Simulation summary

formula	space group	case	functional	result
BaIrH6	R-3m	-	DFT (PBEsol)	DOS within ~0.2 eV of E_F 0.681 states/eV per atom; near-E_F spin polarization -80.36 %; maximum atom-resolved spin moment 0.368 μB
Ga3AlN3As	P3m1	-	DFT (PBEsol)	DOS within ~0.2 eV of E_F 0.158 states/eV per atom
Sc2Cu2Zn	Immm	-	optB88-vdW	DOS within ~0.2 eV of E_F 0.870 states/eV per atom
Hf3TaPd2	P4mm	-	DFT (PBEsol)	DOS within ~0.2 eV of E_F 0.638 states/eV per atom; G_VRH 50.27 GPa; Young's modulus (Voigt–Reuss–Hill average) 136.2 GPa; elastic constant C11 236.7 GPa; elastic constant C12 88.64 GPa; elastic constant C13 146.4 GPa
Pd3In	Pm-3m	under biaxial strain of +1.5% in the (111) plane	r²SCAN+SOC	DOS within ~0.2 eV of E_F 0.729 states/eV per atom; average v_F 3.803 10⁵ m/s; ΔE vs. the undeformed cell 5.498 meV atom⁻¹; average in-plane stress (tensile positive) 3.506 GPa
Sn5Ge4Si	Imm2	at 2 GPa	vdW-DF-C09	DOS within ~0.2 eV of E_F 0.074 states/eV per atom
rutile-type TaO2	-	-	TASK	DOS within ~0.2 eV of E_F 0.334 states/eV per atom
TaRu3Ge2	P4/mmm	-	r2SCAN meta-GGA	DOS within ~0.2 eV of E_F 0.561 states/eV per atom